{"formula": "Li₄Mg₂PbSn", "sg": "R-3m, No. 166", "xc": "SevenNet-l3i5 (machine-learned potential)", "VRH shear modulus G [GPa]": 10.92, "Hill-averaged Young's modulus [GPa]": 29.66, "second-order elastic constant C11 [GPa]": 58.17, "second-order elastic constant C12 [GPa]": 26.74, "second-order elastic constant C13 [GPa]": 20.49, "second-order elastic constant C33 [GPa]": 62.61}